Simulation summary

According to r2SCAN+D3(BJ), a neutral selenium vacancy (next to 3 Pt) in ZrPtS2Se2 (P3m1, no. 156) (24-atom simulation cell) has a N(E) within ~0.4 eV of EF of 0.235 states/eV per atom. According to r2SCAN+D3(BJ)-ATM, a substitutional rhodium impurity at the platinum site (next to 6 Se) in Pt3S2Se4 (P-3m1, no. 164) (sublattice concentration 1/12) has a N(E) within ~0.4 eV of EF of 0.158 states/eV per atom. At the rVV10 level, a neutral carbon interstitial in TaNbS4 (P-6m2, no. 187) (24-atom simulation cell) (remark: doubtful) shows a N(E) within ~0.4 eV of EF of 0.536 states/eV per atom. According to LDA, InFeO3 (P63/mmc, no. 194) has a N(E) within ~0.4 eV of EF of 0.545 states/eV per atom, a spin polarization near the Fermi level of -74.49 % and a highest spin magnetic moment among all atomic sites of 2.199 μB. According to PBEsol, Ti2ZnSn (Pmmm, no. 47) has a N(E) within ~0.4 eV of EF of 0.779 states/eV per atom. According to PBEsol, Zn substituting for Ga in Cr3Ga (Pm-3n) (1 in 8) has a N(E) within ~0.4 eV of EF of 0.656 states/eV per atom. According to PBEsol, Fe2AlB2 MAB phase (remark: doubtful: the average over energy may be far from the value at the Fermi level itself, and can even change the other way) has a N(E) within ~0.4 eV of EF of 0.464 states/eV per atom. According to PBEsol, purple plague (Al2Au) has a N(E) within ~0.4 eV of EF of 0.296 states/eV per atom.